First-principles data

r²SCAN predicts that MgZn2In2O6 in R3m, #160 has a unit-cell parameter a of 3.416 Å, a lattice constant c of 41.55 Å, a density ρ of 5.705 g/cm³ and a mean nearest-neighbour (NN) spacing of 1.999 Å.